DFT results

Formula  Case  Theory  Remark  Binding energy (positive if bound) relative to 2 separate atoms of interstitial H 3.2 Å into the amorphous SiO2 (Fermi level at the VBM of monoclinic HfO2) [eV]  Binding energy (positive if bound) relative to 2 separate atoms of interstitial H 3.2 Å into the amorphous SiO2 (Fermi level at mid-gap of monoclinic HfO2) [eV]
O vacancy with 2 added H atoms near the monoclinic HfO₂(001)/amorphous SiO₂ interface  d = 0.2 Å from interface 1 into m-HfO₂  DFT-HSE06  one site in one model; the defect moves or rebonds away from this site; the passivant doesn't stay bonded at the defect; not checked against measurements  -1.96  -1.96